According to HSE06 ΔSCF on r2SCAN+rVV10 geometries, a C atom (bonded to 2 H, O and C; one of 4 alike) of intact adsorbed Hf(OEt)4 on amorphous SiO2 bearing 4.1 OH groups per square nanometer (coverage = 0.34/nm2) (remark: not checked against measurements; one small patch, and a learned potential made the glass; the surface is metastable, as it has a lower form; at best metastable, as a reacted form is lower) has a core-level C 1s binding-energy shift (relative to C bonded to 2 H, O and C in gaseous Hf(OEt)4) of -0.01 eV.